compound, space group, system, method, work function Φ [eV], experiment
CaCo2Si2 (001), "I4/mmm, tetragonal", "Ca-terminated, with Si beneath", DFT (r2SCAN), 2.78, -
SrAg2InGe (001), "Imm2, orthorhombic", "terminated by a half layer of Ag, with Sr beneath", DFT (r2SCAN), 3.34, -
SrAu2ZnSn (101), "I-4m2, tetragonal", "terminated by a half layer of Sr, with Zn beneath", DFT (r2SCAN), 2.71, -
BaCu2Sb2, I4/mmm, "(001) surface, ending in half a plane of Ba over Sb", DFT (r2SCAN), 2.44, -
Mg5In2 (010), "Ibam, orthorhombic", "Mg-terminated, with Mg and In beneath", DFT (r2SCAN), 3.61, -
LaRhGe3 (101), "I4mm, tetragonal", "La-terminated, with Ge beneath", DFT (r2SCAN), 2.25, -
2H delafossite AuAlO2 (10-11), -, "terminated by O (out of AuO), with Al beneath", DFT (r2SCAN), 6.65, -
Ba4CaB3N6 (211), "Im-3m, cubic", "terminated by N (out of 3 N), with Ba2CaB beneath", DFT (r2SCAN), 2.72, -
YMgAu2 (100), "Fm-3m, cubic", "YMg-terminated, with 2 Au beneath", DFT (r2SCAN), 3.25, -
4H-Ge (0001), -, "Ge-terminated, with Ge, pattern: 1 of 2 that end so beneath", DFT (r2SCAN), 4.76, Ge (Fd-3m): work function = 4.4 eV (clean surface)
Fe4Ga (110), "I4/m, tetragonal", "terminated by a half layer of Ga, with Fe beneath", DFT (r2SCAN), 4.54, -
Sc3In (110), "Pm-3m, cubic", "terminated by a half layer of ScIn, with 2 Sc beneath", DFT (r2SCAN), 3.70, -
CaLaBi6, P4/mmm, "(001) surface, ending in 2 Bi over LaBi", r2SCAN+rVV10, 4.45, -
Y5Mg4Pd, P4/mmm, "(100) surface, ending in 5 Y over Mg4Pd", DFT (r2SCAN), 3.03, -
ScFe4Al8 (101), "I4/mmm, tetragonal", "Al-terminated, with ScFe2Al2 beneath", DFT (r2SCAN), 4.24, -
Ti3NiAl2N (100), "Fd-3m, cubic", "terminated by a half layer of Ti, with Ti beneath", DFT (r2SCAN), 3.17, -
ScRuP, P-62m, "(0001) surface, ending in Ru3P2 over Sc3P", DFT (r2SCAN), 5.08, -
LaNiBN (110), "P4/nmm, tetragonal", "terminated by a half layer of Ni, with LaBN beneath", DFT (r2SCAN), 2.75, -
HfSe, P-6m2, "(0001) surface, ending in half a plane of Se over Hf", DFT (r2SCAN), 4.89, -
HoZrSb (101), "I4/mmm, tetragonal", "Ho-terminated, with Zr beneath", r2SCAN+rVV10, 3.49, -
CaCu5-type SrCu5 (0001), -, "terminated by 3 Cu, with SrCu2 beneath", DFT (r2SCAN), 4.28, -
alpha-TiAu (001), -, "Au-terminated, with Ti beneath", DFT (r2SCAN), 4.80, -
In4GeS3 (101), "I4/mmm, tetragonal", "terminated by a half layer of InS, with InS and InGe beneath", DFT (r2SCAN), 4.35, -
TiNbO4 (11-1), "Cm, monoclinic", "O-terminated, with 2 O beneath", DFT (r2SCAN), 4.75, -